| crystal | space group | functional | remark | ΔE_f [eV per atom] |
|---|---|---|---|---|
| Ti2Co3Al | No. 65 | SOGGA | doubtful: it includes the strain energy of another functional's geometry | -0.50 |
| Ca2IrO4 | No. 123 | SevenNet-0 (machine-learned potential) | - | -1.89 |
| BaSrSbBr | No. 160 | HSE06 hybrid DFT | - | -1.69 |
| ScNbP2 | No. 123 | HSE06 hybrid DFT | doubtful: it includes the strain energy of another functional's geometry | -1.17 |